DFT results

r²SCAN+rVV10 predicts that a 2-atom Cu cluster on Ru(0001), with a quarter layer of O in hcp hollows (2×2) (lowest flat-lying form) (remark: the slab's magnetism may be an artefact) has a d$_{min}$(Cu-Cu) in the cluster of 2.42 Å, a distance to the nearest surface O atom of 2.06 Å, a total Bader charge of the cluster of 0.41 e, a μ$_{spin}$(cluster), Hirshfeld of 0.0 μ_B and a binding energy of the cluster to the surface, relative to the free cluster in the same frozen geometry (positive if bound) of 4.63 eV. DFT (PBEsol) predicts that a 3-atom Cu cluster on clean beta-phase Mo$_2$N(001) (most stable isomer lying flat on the surface) has a d$_{min}$(Cu-Cu) in the cluster of 2.47 Å, a distance to the nearest surface N atom of 2.00 Å, a total Bader charge of the cluster of -0.49 e, a μ$_{spin}$(cluster), Hirshfeld of 0.0 μ_B and a binding energy of the cluster to the surface, relative to the free cluster in the same frozen geometry (positive if bound) of 7.31 eV. r²SCAN+rVV10 predicts that copper cluster (n = 5) on a bare alpha-phase Al$_2$O$_3$(0001) substrate (most stable isomer not lying flat on the surface) has a d$_{min}$(Cu-Cu) in the cluster of 2.31 Å, a distance to the nearest surface O atom of 1.94 Å, a total Bader charge of the cluster of 0.12 e, a μ$_{spin}$(cluster), Hirshfeld of 0.7 μ_B and a binding energy of the cluster to the surface, relative to the free cluster in the same frozen geometry (positive if bound) of 4.27 eV. DFT (PBEsol) predicts that a 4-atom copper nucleus on clean θ-TaN(0001) (Ta-terminated) (most stable isomer lying flat on the surface) has a d$_{min}$(Cu-Cu) in the cluster of 2.55 Å, a distance to the nearest surface Ta atom of 2.47 Å, a total Bader charge of the cluster of -1.47 e, a μ$_{spin}$(cluster), Hirshfeld of 0.0 μ_B and a binding energy of the cluster to the surface, relative to the free cluster in the same frozen geometry (positive if bound) of 11.04 eV. r²SCAN+rVV10 predicts that a supported Cu_3 cluster on bare InP(110) (most stable isomer not lying flat on the surface) (remark: an atom lies within the surface) has a d$_{min}$(Cu-Cu) in the cluster of 2.34 Å, a distance to the nearest surface P atom of 2.21 Å, a total Bader charge of the cluster of 0.28 e, a μ$_{spin}$(cluster), Hirshfeld of 0.3 μ_B and a binding energy of the cluster to the surface, relative to the free cluster in the same frozen geometry (positive if bound) of 6.60 eV. r²SCAN+rVV10 predicts that Cu6 cluster on Ir(111) (most stable isomer not lying flat on the surface) has a d$_{min}$(Cu-Cu) in the cluster of 2.31 Å, a distance to the nearest surface Ir atom of 2.50 Å, a total Bader charge of the cluster of 0.88 e, a μ$_{spin}$(cluster), Hirshfeld of 0.0 μ_B and a binding energy of the cluster to the surface, relative to the free cluster in the same frozen geometry (positive if bound) of 11.77 eV. r²SCAN+rVV10 predicts that a cluster of 6 Cu atoms on adsorbate-free Si(100) in the p(2×2) buckled-dimer reconstruction (most stable isomer lying flat on the surface) has a d$_{min}$(Cu-Cu) in the cluster of 2.38 Å, a distance to the nearest surface Si atom of 2.30 Å, a total Bader charge of the cluster of -0.12 e, a μ$_{spin}$(cluster), Hirshfeld of 0.0 μ_B and a binding energy of the cluster to the surface, relative to the free cluster in the same frozen geometry (positive if bound) of 12.01 eV. r²SCAN+rVV10 predicts that Cu_5 cluster on clean Si-Co-Si-trilayer-terminated CoSi$_2$(111) (most stable isomer not lying flat on the surface) has a d$_{min}$(Cu-Cu) in the cluster of 2.36 Å, a distance to the nearest surface Si atom of 2.36 Å, a total Bader charge of the cluster of 0.13 e, a μ$_{spin}$(cluster), Hirshfeld of 0.0 μ_B and a binding energy of the cluster to the surface, relative to the free cluster in the same frozen geometry (positive if bound) of 11.67 eV. r²SCAN+rVV10 predicts that a 3-atom copper cluster adsorbed on the α-cristobalite SiO$_2$(101) surface bearing 2.4 trimethylsiloxy and 2.4 OH groups per nm² (most stable isomer not lying flat on the surface) (remark: may include a change of the surface itself; an atom lies within the surface) has a d$_{min}$(Cu-Cu) in the cluster of 2.26 Å, a distance to the nearest surface H atom of 1.92 Å, a total Bader charge of the cluster of 0.10 e, a μ$_{spin}$(cluster), Hirshfeld of 0.7 μ_B and a binding energy of the cluster to the surface, relative to the free cluster in the same frozen geometry (positive if bound) of 1.87 eV.